Computed values

Within r2SCAN with HSE06 band edges, oxygen-site nitrogen in BaPr2Sc2O7 [P42/mnm] (8j site at (0.31, 0.31, 0.29), most favorable growth conditions for the defect) (remark: further charges may be stable) is found to have a formation energy with Fermi level in mid gap of 1.42 eV.

Antisite nitrogen on the germanium sublattice in Ge2ON2 [Cmc21] (equilibrated with the crystal's decomposition phases) was studied in r2SCAN with HSE06 band edges, where its formation energy with Fermi level in mid gap equals 7.94 eV.

Within r2SCAN+rVV10 with HSE06 band edges, silicon-site vanadium in Ba2SiSe4 [P21/m] (in the growth regime where the defect forms most readily) is found to have a formation energy with Fermi level in mid gap of -0.04 eV.

Copper-site nickel in CuAu-ordered CuAlS2 (in the growth regime where the defect forms most readily) was studied in r2SCAN with HSE06 band edges, where its formation energy with Fermi level in mid gap equals 0.38 eV.